## a-InGaZnO₄ (6.9 OH/nm²), band of the rock of CH3 bonded to C (mixed with the C-C stretch of CH3 bonded to C; the 3rd highest in wavenumber of 3 such; 2 modes per cell) at the reacting site before the step O-H* + O-SiH2(NHtBu)* → (O)2SiH2* + tBuNH2 (earlier: SiH2(NHtBu)2 binds at O-H and loses NHtBu as tBuNH2), 1.2 nm² per periodic cell
r2SCAN+rVV10 results
remark: one small patch, and a learned potential made the glass
share of the assigned vibration in the band: 70 %

## trimethylsilylated amorphous SiO₂ (2.1 OSiMe3 nm⁻², 2.1 OH nm⁻²), band of the bend of OH bonded to Si (mixed with the Si-O stretch of OH bonded to Si; motion of the slab's own bonds; one mode per cell), 1.5 nm² per periodic cell
r2SCAN+rVV10 results
remark: one small patch, and a learned potential made the glass
share of the assigned vibration in the band: 49 %

## hydroxylated α-Al2O3(0001), with 15.3 bridging OH per nm², band of the bend of OH bonded to two Al (mixed with the bend of OH bonded to two Al and Mo; the 4th highest in wavenumber of 7 such; one mode per cell) at the reacting site before the step O-H* + (O)2MoF4* → (O)3MoF3* + HF (earlier: MoF6 binds at O-H and loses F as HF, then the grafted group loses F as HF to another O-H), 1.4 nm² cell
r2SCAN+rVV10 results
share of the assigned vibration in the band: 43 %

## β-Si3N4(0001) with 6.0 NH2 and 6.0 NH per nm², band of the wag of CH2 bonded to two C (one mode per cell) at the reacting site after the step N-H* + Si(nPr)(OMe)3 → N-Si(nPr)(OMe)2* + MeOH, 1.5 nm² cell
r2SCAN+rVV10 results
remark: the product may have lower forms
share of the assigned vibration in the band: 67 %